DFT results

With HSE06 hybrid DFT, we obtain for a complex of one oxygen vacancy and 2 hydrogen atoms near the interface of HfO₂ on GaN(0001) (0.8 Å into amorphous HfO₂ from interface 1 (Ga face, (0001), of GaN)) (remark: one site in one model; includes a wider rearrangement of the stack; a lower structure may be missing; not checked against measurements) a binding energy (positive if bound) relative to 2 separate atoms of interstitial H 4.6 Å into the amorphous HfO2 (Fermi level at mid-gap of GaN) of -0.67 eV.